First-principles data

Calculations on Np$_{3}$Se$_{4}$ in I$\bar{4}$3d, #220 with r²SCAN yield a net magnetization of 1.9 μ_B/atom.